| Crystal | Space group | Case | Theory | Remark | Result |
|---|---|---|---|---|---|
| the gas-phase ion-pair formation e⁻ + GaMe(O2CH) → Ga(O2CH)⁺ + CH3⁻ + e⁻ | - | - | ωB97M-V//ωB97X-D3(BJ) | not checked against measurements | thermochemical threshold energy at 0 K 10.30 eV |
| one Ar atom on free-standing monolayer h-BN with a divacancy | - | - | r²SCAN+rVV10 | r2SCAN+rVV10 missed its lab check on the few such cases measured | adsorption energy (in its physisorption well, negative if bound) -0.102 eV |
| hydroxylated m-ZrO2(-111) slab with 4.5 bridge-bonded OH per nm² of surface | - | F atom (in C2F3O2; bonded to C; one of 2 alike) of reacted CF3COOH (split into C2F3O2 (on Zr) and H (on O)), coverage 0.75 × 10¹⁴ cm⁻² | PBEsol ΔSCF on r²SCAN+rVV10 geometries | its lab check passed, but had no case like this; other products may be lower | core-level F 1s binding energy (from the vacuum level of the adsorbate-free surface, calibrated to one measured line) 693.45 eV |
| adsorbate-free Ru(0001) | - | C atom (bonded to 2 H, O and C) of intact adsorbed SiMe3(OEt), coverage 0.99 × 10¹⁴ cm⁻² | RPBE ΔSCF on r²SCAN+rVV10 geometries | its lab check passed, but had no case like this; at best metastable, as a reacted form is lower | core-level C 1s binding energy (from the Fermi level, calibrated to one measured line) 286.22 eV |
| (2×1)-reconstructed Si0.5Ge0.5(100) with each dimer atom capped by a single H | - | C atom (in C12H15Ru; bonded to H, 2 C and Ru; one of 7 alike) of reacted (benzene)(1,3-cyclohexadiene)ruthenium (turned into C12H15Ru (with H from the slab, on Si)), coverage 0.82 × 10¹⁴ cm⁻² | HSE06 ΔSCF on r²SCAN+rVV10 geometries | not checked against measurements; one random arrangement of the alloy; other products may be lower | core-level C 1s binding-energy shift (relative to C bonded to H, 2 C and Ru in gaseous Ru(C6H6)(chd), 1.42, 1.43 and 2.13 Å from its heavy neighbours) -0.32 eV |
| diamond cubic silicon | - | chlorine in an interstitial position complexed with a substitutional arsenic atom, charge 0, atom: As with 6 Si at 2.37 to 2.94 Å and 1 Cl at 2.70 Å, part of the defect | r²SCAN ΔSCF | such values missed their lab check; one k-point can split like atoms by about 0.3 eV | core-level As 3d binding-energy shift (relative to As on Si's site at charge +1) -1.44 eV; initial-state part of the As 3d shift (relative to As on Si's site at charge +1) -1.23 eV; final-state (screening) part of the As 3d shift (relative to As on Si's site at charge +1) -0.21 eV |
| gaseous NbO(OH)⁺ | - | doublet, cation of: hydroxooxoniobium | ωB97X-D3(BJ) | - | shortest Nb-O distance (center to ligand) 1.651 Å; longest Nb-O distance (center to ligand) 1.832 Å; O-Nb-O angle 110 degrees |
| aqueous ligand exchange [In(H2O)6]³⁺ + C7H3NO4²⁻ → [In(C7H3NO4)(H2O)4]⁺ + 2 H2O | - | ligand, in any protonation state: dipicolinate | ωB97M-V/C-PCM//B3LYP-D4 with no outer waters | the same calculation in ωB97M-V/SMD missed its lab check | log10 of the binding constant at 25 °C 44.0 |
| electron-induced cleavage of a free BCl(OH)2 molecule into neutral BCl(OH), the OH⁺ fragment ion and 2 outgoing electrons | - | - | B2GP-PLYP-D3(BJ)//ωB97X-D3(BJ) | not checked against measurements | thermochemical threshold energy at 0 K 19.16 eV |
| neutral aqueous hydrolysis of GeH(GeH3)(SiH3)–SiH3 (a cluster mimicking SiGe) at the Ge–Si bond | - | in neat water with 3 additional explicit waters, direct route without adduct formation | r²SCAN-D4/SMD//B3LYP-D4 | this method missed its lab check; the change with temperature is unreliable; ωB97M-V's barriers for Ge and SiGe are far above those from measured etch rates | log10 of the Eyring rate per bond in s⁻¹ (80 °C, in pure water) -18.0; log10 of the Eyring rate per bond in s⁻¹ (160 °C, in pure water) -13.6 |
| Ge(110), with one H on each top Ge atom | - | - | HSE06 ΔSCF on r²SCAN+rVV10 geometries | a 3p hole stands in for the 3d one | core-level Ge 3d5/2 binding energy (interior line, about 4 Å deep, from the vacuum level, calibrated to one measured line) 33.73 eV |
| H2S adsorbed on fluorinated bixbyite In2O3(111) with 10.1 F per nm² | - | adsorbed as the whole molecule, 0.56 per square nanometre | r²SCAN+rVV10 | one of several forms of this termination; a bond of the surface opens | net Bader charge on the adsorbate 0.20 e; vacuum level shift on adsorption -0.33 eV |
| sinoite (disilicon dinitride oxide) | - | vacancy on the oxygen sublattice complexed with a vacancy on the oxygen sublattice, charge -2, atom: O with 2 Si at 1.63 Å, 3.4 Å from the defect | r²SCAN ΔSCF | such values missed their lab check | core-level O 1s binding-energy shift (relative to the perfect crystal) -1.28 eV; initial-state part of the O 1s shift (relative to the perfect crystal) -1.20 eV; final-state (screening) part of the O 1s shift (relative to the perfect crystal) -0.08 eV |
| amorphous In-Ga-Zn-O (In:Ga:Zn = 5:1:3) | - | O atom (bonded to 1 Ga and 2 Zn; 3.74 Å from the defect) at interstitial H (charge -1; as a hydroxyl; nearest metals Zn at 2.4 Å, Ga at 2.5 Å, In at 2.6 Å, In at 2.7 Å and In at 2.8 Å) | HSE06 on r²SCAN geometries | such values missed their lab check; a learned potential made the glass; metals trap two of the electrons, and in HSE06 such forms are almost never as stable as charge +1 | quadrupole coupling C_Q of ¹⁷O 5.51 MHz |
| reaction Mo(N(CH3)2)4* → Mo(N(CH3)2)3* + N(CH3)2* on Mo(110) precovered with 4.6 O per nm² | - | surface cell area 1.75 nm² | optB88-vdW//rev-vdW-DF2 | the same calculation in rev-vdW-DF2 missed its lab check on clean surfaces' barriers; the barrier may be too high, as the path starts above the reactants' lowest state; the saddle has no imaginary mode on a rigid slab | activation barrier from the adsorbed reactant 0.35 eV; energy of the transition state relative to the gas-phase reactant -3.24 eV; energy of the transition state less that on the clean surface, both relative to the gas 0.70 eV |
| α-aluminium oxide | R-3c | vacancy on the aluminum sublattice, charge +1, spin 1, about C1 symmetry, nucleus: Al with 6 O at 1.84 to 2.01 Å, 1.87 Å from the atom with the most spin, mean of 2 alike | HSE06 | the state is in doubt | quadrupole coupling eQVzz/h of ²⁷Al -2.25 MHz; field-gradient asymmetry η 0.48; net spin on the atom (in its Voronoi cell) -0.004 electrons; net s spin on the atom (in its PAW sphere) -0.002 electrons; net p spin on the atom (in its PAW sphere) -0.004 electrons |
| gaseous NiO2⁺ | - | doublet, cation of: nickel dioxide | ωB97X-D3(BJ) | - | shortest Ni-O distance (center to ligand) 1.665 Å; longest Ni-O distance (center to ligand) 1.818 Å; O-Ni-O angle 180 degrees |
| isolated system of one neutral calcium atom and one neutral krypton atom | - | lowest-lying state found, central collision (b = 0), energy in the centre-of-mass frame | scalar-relativistic ωB97M-V | not checked against measurements | distance of closest approach (at 1000 eV) 0.546 Å; distance of closest approach (at 3000 eV) 0.3757 Å |
| gas-phase ion-pair dissociation e⁻ + SiHCl → SiCl⁺ + H⁻ + e⁻ | - | - | CCSD(T)//ωB97X-D3(BJ) | not checked against measurements | thermochemical threshold energy at 0 K 9.68 eV |
| amorphous In-Ga-Zn-O (In:Ga:Zn = 5:1:6) | - | O atom (bonded to 3 In at 2.05 to 2.14 Å), pristine structure from quench run 2 | r²SCAN with semicore states | such values missed their lab check; a learned potential made the glass | quadrupole coupling C_Q of ¹⁷O 3.40 MHz |
| the reaction CH3NCH* → CH2NCH* + H* on Si-terminated NiSi2(111) | - | - | harmonic transition-state theory on optB88-vdW//rev-vdW-DF2 | the same calculation in rev-vdW-DF2 missed its lab check on barriers | log10 of the forward rate constant in s⁻¹ (200 °C) 2.1; log10 of the forward rate constant in s⁻¹ (300 °C) 3.8; log10 of the forward rate constant in s⁻¹ (400 °C) 5.1 |
| the gas-phase dissociation TeCl(OiPr) → TeCl + OiPr | - | - | ωB97M-V//ωB97X-D3(BJ) | not checked against measurements | bond dissociation energy at 0 K 2.25 eV |
| the gas-phase oxidative addition Ru(tmm)(CO)2 + NH3 → RuH(NH2)(tmm)(CO)2 | - | tmm: trimethylenemethane | ωB97M-V//ωB97X-D3(BJ) | - | Eckart tunneling factor at the highest transition state (100 °C) 1.1; Eckart tunneling factor at the highest transition state (200 °C) 1; Eckart tunneling factor at the highest transition state (300 °C) 1; Eckart tunneling factor at the highest transition state (400 °C) 1 |
| polar orthorhombic (Pca21) ZrO2 with Ni on 6.25% of the cation sites and compensating vacancies on 3.12% of the O sites | - | stress-free, one quasi-random Zr30Ni2O62 cell, uniform polarization reversal through the tetragonal structure | LDA | not checked against measurements | switching barrier 15.6 meV per formula unit; energy of the reversed state relative to the start, with the dopants left in place 2.1 meV per formula unit; spontaneous polarization (half the charge switched along c) 46.4 μC/cm² |
| copper | Fm-3m | pair of substitutional silver (replacing copper) and interstitial oxygen atoms, periodic simulation cell of 108 sites | r²SCAN | not checked against measurements; only an order of magnitude, with no vibrational entropy | log10 of the equilibrium pairing constant (the pairs' concentration over the product of the lone atoms', all per host atom, in dilute solution at 100 °C) 2.7; log10 of the equilibrium pairing constant (the pairs' concentration over the product of the lone atoms', all per host atom, in dilute solution at 400 °C) 2.0 |
| antipolar Pbca Hf0.5Zr0.5O2 (001) slab in vacuum (6 cation layers) | - | indices defined for lattice constants 10.0, 5.2, 5.1 Å, hafnium and zirconium occupying alternate planes, double-sided adsorption with 2 H2O per side in a 53 Å² cell | one-shot HSE06 on r²SCAN+rVV10 orbitals and geometries | this method missed its lab check; sensitive to the arrangement of H; the k-mesh can miss a band edge | ionisation energy (from the bulk band edge, mean of both faces) 7.24 eV |
| Ti-substituted Pca2₁ ZrO2, 6.25% of cation sites | - | -1% biaxial strain relative to the polar phase's (001) plane, lowest-energy orientation for this phase, one Zr30Ti2O64 SQS cell | r²SCAN | not checked against measurements | energy relative to the polar Pca21 film 0.0 meV per formula unit |
| gaseous BH2F | - | - | PBE0-D3(BJ) | - | dipole moment 0.75 D; HOMO energy -9.34 eV; theoretical HOMO-LUMO gap 8.09 eV; zero-point energy 59.1 kJ/mol; standard entropy at 298 K 223 J/(mol K) |
| amorphous In-Ga-Zn-O (In:Ga:Zn = 2:1:1) | - | O atom (bonded to 2 In and 1 Ga; 3.27 Å from the defect) at interstitial H (charge -1; as H on metal; nearest metals In at 1.8 Å, Ga at 2.4 Å, In at 2.6 Å, In at 3.2 Å and Zn at 3.4 Å) | r²SCAN | such values missed their lab check; a learned potential made the glass; usually not the lowest form at this charge; includes a lasting rearrangement of the glass | quadrupole coupling C_Q of ¹⁷O 5.55 MHz; field-gradient asymmetry η 0.38 |
| SiClOH on the Ru/Si-terminated CsCl-type RuSi(110) surface | - | - | r²SCAN+rVV10//rev-vdW-DF2 | the same calculation in rev-vdW-DF2 missed its lab check | formation energy (against H2O(g), SiH4(g), HCl(g) and H2(g)) -2.83 eV |
| a-SiO2 (4.1 OH/nm²) | - | reaction [C4H7O2]* + HfCl4 → Cl* + [C4H7O2]HfCl3 at a full inhibitor layer of butanoic acid (bound by nPrCOOH + OH* → C4H7O2* + H2O; 3.4 per nm²), less one molecule per cell,, 1.45 nm² supercell | r²SCAN+rVV10 | an unconfirmed saddle; one patch of a glass that a learned potential made; the slab has a lower form | reacting Hf-O distance at the transition state 2.12 Å; reacting Cl-Si distance at the transition state 2.58 Å; reacting Hf-Cl distance at the transition state 2.57 Å; reacting O-Si distance at the transition state 2.92 Å |
| layered hexagonal (held flat) GaN with Gd on 16.7% of the cation sites | - | clamped to the wurtzite phase's (0001) plane at +3% biaxial strain, one quasi-random Ga40Gd8N48 cell | r²SCAN+rVV10 | not checked against measurements | energy relative to the wurtzite film 337.6 meV per formula unit |